Simulation summary

mercurous iodide (space group Pm3̄m), at 0.5 GPa; HSE06+D3(BJ) (remark: doubtful: it includes the strain energy of another functional's geometry); H − H(I4/mmm) 287.6 meV/atom